Relaxed structures from a DFT study of the reaction Zn-O + CH3OH → Zn-OCH3 + H-O of one molecule with one Zn-O bond in amorphous Zn2SiO4

They can include metastable forms, forms that only their symmetry keeps from distorting, and reference structures, such as a clean host or a free molecule. Many lattices were held, and may come from another functional. Learned potentials proposed many of the starting structures, and made any amorphous part.

A cell of the film with the gas or its products, at a minimum along the reaction's path (1 C, 4 H, 65 O, 16 Si and 32 Zn atoms), relaxed in r2SCAN+rVV10:
118
Lattice="11.0656 0.1353 -0.1049 0.1391 10.9908 -0.0523 -0.1065 -0.0518 11.2857" pbc="T T T"
Zn 8.948 7.837 -0.065
Zn 4.562 1.808 0.006
Zn 10.354 3.298 -0.04
Si 0.781 6.175 -0.018
O 0.776 1.932 0.087
O 10.912 7.606 0.17
H 6.403 10.384 0.232
O 10.024 10.268 0.339
O 2.351 6.418 0.355
Zn 0.778 9.353 0.429
O 7.593 6.518 0.535
O 4.572 7.693 0.544
O 0.25 4.8 0.652
O 6.303 2.239 0.767
O 8.601 3.581 0.814
O 8.007 9.014 1.305
Zn 6.439 7.863 1.368
O 3.314 1.722 1.49
Zn 1.821 2.949 1.532
Si 9.137 10.086 1.721
Zn 7.675 5.012 1.812
Zn 3.421 8.268 2.052
O 1.703 9.119 2.112
O 8.382 0.533 2.211
Zn 10.683 4.927 2.404
Zn 6.82 1.665 2.56
O 2.864 4.405 2.62
O 4.748 10.563 2.551
Si 3.77 0.955 2.85
O 0.368 3.037 2.78
O 6.063 5.119 2.782
O 10.117 9.566 2.932
O 0.884 6.194 2.961
O 5.479 8.239 3.016
O 9.059 5.544 3.083
Zn 4.659 3.95 3.203
Zn 0.314 7.971 3.273
O 4.915 1.95 3.491
Si 2.331 5.67 3.508
O 3.361 6.926 3.513
Zn 1.037 10.445 3.469
Si 5.48 9.69 3.747
O 2.55 0.56 3.812
Zn 6.013 6.574 4.003
Zn 8.918 0.744 4.071
O 10.837 1.076 4.136
O 7.795 7.527 4.233
O 6.882 10.312 4.153
O 7.506 2.227 4.29
Si 0.265 2.482 4.309
Si 8.778 6.284 4.496
O 1.251 8.836 4.818
O 10.33 3.682 4.937
O 2.131 5.32 5.09
O 4.56 9.536 5.115
O 1.592 2.574 5.208
O 10.193 6.794 5.152
Zn 8.003 9.165 5.236
Zn 5.764 2.212 5.343
O 4.717 3.899 5.261
Zn 3.679 7.731 5.27
Zn 8.477 3.434 5.378
O 8.021 5.288 5.548
Zn 0.278 5.122 5.608
Zn 2.319 0.856 5.747
O 5.181 6.486 5.786
O 9.001 10.845 5.751
Zn 2.68 3.713 6.272
Si 5.012 5.01 6.432
Si 1.356 9.037 6.409
O 6.358 0.852 6.609
O 1.418 10.63 6.727
Zn 5.345 10.327 6.753
Si 7.962 0.749 6.877
O 3.52 1.942 6.919
O 2.633 8.088 6.926
O 8.58 2.263 6.991
Zn 9.847 7.465 7.012
O 8.105 8.265 7.01
O 6.169 4.331 7.357
O 0.954 4.843 7.443
O 0.088 8.64 7.37
O 3.731 4.958 7.491
Zn 7.747 5.409 7.521
Zn 10.53 10.635 7.506
O 9.597 5.81 7.98
Zn 2.37 6.287 8.004
O 5.808 8.92 8.018
O 8.528 10.94 8.149
O 3.97 10.748 8.17
Si 3.459 1.324 8.424
Si 7.229 8.226 8.399
Si 10.903 5.028 8.537
Zn 3.864 8.869 8.512
Zn 9.344 2.181 8.764
O 6.91 6.663 8.752
Zn 5.065 3.957 9.016
O 2.014 1.548 9.114
O 10.663 0.694 9.193
O 10.411 3.692 9.269
O 4.482 2.155 9.407
O 3.214 7.371 9.442
O 0.692 5.875 9.643
O 8.082 8.795 9.687
H 5.965 10.691 9.787
O 6.839 3.844 10.035
Zn 8.847 10.675 10.056
Si 0.983 0.821 10.152
O 8.263 1.636 10.337
Zn 6.502 5.737 10.396
O 4.53 5.317 10.467
H 5.485 9.131 10.503
O 1.764 10.395 10.564
C 5.593 10.197 10.69
Si 3.66 6.634 10.837
H 3.475 10.421 10.779
Si 7.412 2.774 11.107
O 4.354 10.769 11.11

A cell of the film with the gas or its products, at a minimum along the reaction's path (1 C, 4 H, 65 O, 16 Si and 32 Zn atoms), relaxed in r2SCAN+rVV10:
118
Lattice="11.0656 0.1353 -0.1049 0.1391 10.9908 -0.0523 -0.1065 -0.0518 11.2857" pbc="T T T"
Zn 8.985 7.771 -0.109
Zn 4.549 1.777 -0.03
Zn 10.302 3.217 -0.004
O 10.962 7.504 -0.049
O 0.702 1.815 0.083
O 2.403 6.388 0.286
H 6.665 10.675 0.297
Zn 0.749 9.226 0.409
O 10.07 10.255 0.363
O 7.595 6.501 0.532
O 0.339 4.731 0.553
O 4.593 7.767 0.595
H 4.473 10.32 0.645
O 6.266 2.198 0.778
O 8.559 3.574 0.875
O 8.05 8.957 1.271
O 3.271 1.631 1.412
Zn 6.472 7.842 1.415
Zn 1.795 2.937 1.479
Si 9.148 10.049 1.717
Zn 7.623 5.01 1.826
O 1.741 9.13 2.029
Zn 3.362 8.164 2.109
O 8.361 0.486 2.199
Zn 10.67 4.952 2.287
O 4.774 10.586 2.487
Zn 6.777 1.601 2.568
O 2.807 4.378 2.622
O 0.279 3.018 2.656
Si 3.727 0.949 2.826
O 6.014 5.135 2.788
O 0.862 6.215 2.888
O 10.094 9.513 2.946
O 9.059 5.561 3.034
O 5.437 8.238 3.025
Zn 4.605 3.981 3.247
Zn 1.006 10.384 3.374
O 4.83 1.971 3.472
Si 2.258 5.641 3.516
Zn 0.135 7.857 3.513
O 3.34 6.86 3.555
Si 5.459 9.694 3.743
O 2.536 0.48 3.772
O 10.812 1.035 4.038
Zn 5.965 6.575 4.026
Zn 8.885 0.726 4.069
O 6.882 10.293 4.102
Si 0.222 2.45 4.188
O 7.762 7.519 4.209
O 7.418 2.171 4.29
Si 8.755 6.282 4.451
O 10.249 3.594 4.835
O 1.195 8.891 4.789
O 1.598 2.586 5.008
O 1.993 5.309 5.083
O 10.194 6.795 5.078
O 4.537 9.559 5.104
Zn 7.946 9.166 5.247
Zn 5.64 2.177 5.344
Zn 8.407 3.397 5.326
O 4.692 3.915 5.284
Zn 3.642 7.756 5.284
O 8.032 5.273 5.513
Zn 0.154 5.013 5.616
Zn 2.247 0.889 5.681
O 5.141 6.51 5.796
O 8.932 10.906 5.794
Zn 2.489 3.73 6.335
Si 4.937 5.04 6.447
Si 1.316 9.076 6.388
O 6.198 0.783 6.568
O 1.404 10.668 6.71
Si 7.792 0.776 6.888
O 3.412 2.004 6.906
O 2.528 8.068 6.851
Zn 5.215 10.163 6.905
O 8.377 2.312 6.998
Zn 9.907 7.431 7.009
O 8.18 8.262 6.957
O 11.088 8.852 7.222
O 0.803 4.317 7.328
O 6.104 4.428 7.405
Zn 10.388 10.68 7.375
O 3.63 5.031 7.479
Zn 7.772 5.424 7.466
O 9.698 5.749 7.884
Zn 2.631 6.56 8.076
O 5.951 8.994 8.163
O 3.91 10.83 8.248
O 8.353 11.014 8.182
Si 3.372 1.405 8.407
Si 7.352 8.274 8.387
Si 10.937 4.858 8.464
Zn 9.202 2.208 8.741
O 7.103 6.689 8.746
Zn 5.059 3.998 9.038
O 10.561 0.69 9.109
O 1.92 1.57 9.107
O 10.28 3.68 9.339
O 4.374 2.233 9.421
O 0.872 5.709 9.475
Zn 3.219 9.575 9.491
O 3.22 7.673 9.551
O 8.323 8.784 9.627
H 6.206 10.768 9.81
Zn 8.952 10.676 10.027
Si 0.873 0.797 10.082
O 6.795 3.826 10.086
O 4.574 5.498 10.325
Zn 6.566 5.769 10.329
O 8.29 1.644 10.407
O 1.629 10.309 10.395
H 6.052 9.2 10.611
C 5.953 10.272 10.747
Si 3.704 6.764 10.824
O 4.55 10.58 11.015
Si 0.759 6.033 11.111
Si 7.392 2.763 11.153

A cell of the film after the reaction (1 C, 4 H, 65 O, 16 Si and 32 Zn atoms), relaxed in r2SCAN+rVV10:
118
Lattice="11.0656 0.1353 -0.1049 0.1391 10.9908 -0.0523 -0.1065 -0.0518 11.2857" pbc="T T T"
H 2.555 10.683 -0.051
O 0.773 2.031 0.029
Zn 10.297 3.337 -0.014
O 2.405 6.383 0.183
O 10.114 10.315 0.351
O 0.2 4.902 0.476
O 7.66 6.471 0.474
Zn 0.736 9.207 0.47
O 4.684 7.599 0.595
O 6.269 2.183 0.719
O 8.552 3.562 0.879
H 6.363 10.418 0.87
O 8.194 8.871 1.314
O 3.29 1.602 1.353
Zn 6.55 7.807 1.398
Zn 1.896 2.981 1.478
Si 9.21 10.055 1.706
Zn 7.648 5.013 1.817
O 1.972 9.376 1.869
Zn 3.511 8.301 2.02
O 8.353 0.456 2.185
Zn 10.697 5.067 2.249
Zn 6.774 1.608 2.515
O 4.834 10.645 2.54
O 0.322 3.127 2.578
O 2.827 4.482 2.553
Si 3.754 0.973 2.79
O 6.044 5.193 2.774
O 0.874 6.347 2.829
O 10.224 9.559 2.903
O 9.069 5.628 3.027
O 5.505 8.295 2.974
Zn 4.616 4.041 3.2
Zn 1.076 10.398 3.313
O 4.829 2.05 3.416
Si 2.276 5.753 3.442
O 3.369 6.96 3.486
Zn 11.103 7.982 3.584
Si 5.513 9.731 3.732
O 2.562 0.54 3.761
O 10.838 1.103 3.924
Zn 8.916 0.785 4.022
Zn 5.932 6.633 4.006
Si 0.231 2.519 4.096
O 6.925 10.336 4.124
O 7.436 2.216 4.229
O 7.756 7.568 4.231
Si 8.731 6.319 4.45
O 10.238 3.653 4.729
O 1.264 8.918 4.755
O 1.589 2.669 4.947
O 1.99 5.402 5.006
O 10.171 6.85 5.089
O 4.598 9.548 5.091
O 4.714 3.975 5.243
Zn 3.608 7.8 5.247
Zn 5.665 2.24 5.281
Zn 8.417 3.441 5.282
Zn 7.967 9.215 5.259
Zn 0.161 5.051 5.527
O 8.036 5.308 5.52
Zn 2.228 0.968 5.639
O 8.982 10.956 5.744
O 5.129 6.565 5.786
Zn 2.466 3.788 6.292
Si 4.909 5.088 6.426
Si 1.328 9.134 6.362
O 6.264 0.86 6.537
O 1.335 10.742 6.632
Si 7.86 0.833 6.843
O 3.415 2.063 6.837
O 2.54 8.14 6.846
Zn 5.268 10.274 6.791
O 8.44 2.367 6.957
O 8.106 8.32 6.977
Zn 9.865 7.497 7.051
O 0.722 4.349 7.243
O 11.075 8.896 7.158
Zn 10.456 10.77 7.341
O 6.068 4.482 7.401
O 3.572 5.077 7.407
Zn 7.719 5.494 7.47
O 9.635 5.817 7.918
O 3.844 10.817 8.034
Zn 2.628 6.62 8.056
O 8.318 0.086 8.19
Si 3.404 1.396 8.316
O 5.953 9.174 8.263
Si 10.901 4.899 8.404
Si 7.33 8.335 8.429
Zn 9.204 2.23 8.736
O 6.981 6.768 8.744
O 1.962 1.635 9.032
Zn 5.107 3.91 9.03
O 10.643 0.689 9.151
O 4.447 2.143 9.34
O 10.292 3.705 9.291
Zn 4.191 9.375 9.28
O 0.874 5.752 9.376
O 3.402 7.636 9.509
O 8.367 8.802 9.613
O 6.876 3.811 10.024
Zn 8.987 10.694 10.016
Si 0.919 0.979 10.07
O 4.586 5.372 10.315
Zn 6.562 5.735 10.319
O 8.338 1.645 10.399
H 6.692 10.739 10.466
O 1.73 10.527 10.575
Si 3.761 6.679 10.794
O 4.653 10.497 10.837
H 6.199 9.112 10.889
Si 0.758 6.107 11.005
Si 7.409 2.75 11.13
O 10.907 7.572 11.085
C 6.006 10.166 11.113
Zn 4.509 1.461 11.165
Zn 8.923 7.705 11.15

A cell of the film after the gas was taken out (64 O, 16 Si and 32 Zn atoms), relaxed in r2SCAN+rVV10:
112
Lattice="11.0656 0.1353 -0.1049 0.1391 10.9908 -0.0523 -0.1065 -0.0518 11.2857" pbc="T T T"
Zn 10.37 3.306 -0.075
Zn 4.618 1.941 0.008
Si 0.791 6.173 0.027
Zn 8.977 7.852 -0.026
O 0.77 1.911 0.091
O 10.921 7.591 0.271
O 10.041 10.281 0.321
O 2.37 6.434 0.38
Zn 0.799 9.37 0.412
O 4.568 7.795 0.464
O 7.588 6.563 0.559
O 0.294 4.771 0.673
O 6.347 2.2 0.773
O 8.622 3.609 0.812
O 7.957 9.119 1.238
Zn 6.412 7.972 1.278
O 3.353 1.597 1.369
Zn 1.83 2.889 1.521
Si 9.138 10.121 1.694
Zn 7.686 5.045 1.808
Zn 3.415 8.259 2.035
O 1.703 9.121 2.102
O 8.453 0.589 2.207
Zn 10.686 4.874 2.415
O 4.711 10.493 2.502
Zn 6.832 1.603 2.579
O 2.879 4.356 2.611
Si 3.775 0.907 2.796
O 0.411 3.004 2.81
O 6.078 5.077 2.786
O 10.094 9.543 2.898
O 0.885 6.159 2.967
O 5.484 8.208 2.989
O 9.076 5.546 3.085
Zn 4.675 3.925 3.222
Zn 0.311 7.954 3.213
O 4.912 1.906 3.437
Si 2.338 5.633 3.494
O 3.363 6.897 3.491
Zn 1.024 10.433 3.468
Si 5.485 9.659 3.719
O 2.538 0.589 3.761
Zn 6.016 6.556 3.973
Zn 8.929 0.737 4.084
O 6.884 10.321 4.064
O 10.843 1.06 4.169
O 7.791 7.521 4.231
O 7.492 2.207 4.308
Si 0.274 2.465 4.341
Si 8.781 6.282 4.497
O 1.221 8.84 4.784
O 10.335 3.68 4.945
O 2.141 5.28 5.077
O 4.603 9.509 5.115
O 10.182 6.801 5.17
Zn 7.969 9.17 5.208
Zn 5.755 2.15 5.338
O 1.584 2.546 5.266
O 4.733 3.85 5.266
Zn 3.672 7.706 5.261
Zn 8.471 3.424 5.38
O 8.02 5.28 5.544
Zn 0.28 5.14 5.615
Zn 2.351 0.837 5.733
O 8.979 10.819 5.747
O 5.179 6.452 5.761
Zn 2.679 3.701 6.289
Si 5.022 4.982 6.422
Si 1.347 9.021 6.378
O 6.333 0.77 6.595
O 1.455 10.612 6.708
Zn 5.313 10.242 6.837
Si 7.937 0.713 6.882
O 3.541 1.931 6.939
O 2.604 8.056 6.88
O 8.536 2.238 6.981
Zn 9.773 7.527 7.006
O 7.994 8.283 7.012
O 0.059 8.662 7.333
O 6.181 4.332 7.364
O 0.95 4.91 7.461
O 3.74 4.937 7.487
Zn 7.735 5.46 7.507
Zn 10.547 10.652 7.498
Zn 2.391 6.325 7.935
O 9.582 5.868 7.985
O 3.951 10.765 8.236
O 8.527 10.922 8.153
O 5.787 9.004 8.264
Si 3.45 1.339 8.449
Si 10.889 5.093 8.549
Si 7.21 8.247 8.466
Zn 9.35 2.212 8.729
O 6.888 6.672 8.771
Zn 3.816 9.004 8.838
Zn 5.076 3.982 9.018
O 10.668 0.754 9.142
O 2.017 1.602 9.138
O 10.394 3.737 9.252
O 4.502 2.145 9.437
O 3.186 7.361 9.426
O 0.656 5.916 9.687
O 8.169 8.766 9.692
Si 0.979 0.815 10.134
O 6.814 3.848 10.075
Zn 8.846 10.675 10.05
O 8.3 1.66 10.329
Zn 6.516 5.754 10.418
O 4.533 5.337 10.486
O 1.721 10.368 10.487
Si 3.658 6.659 10.826
Si 7.445 2.78 11.117
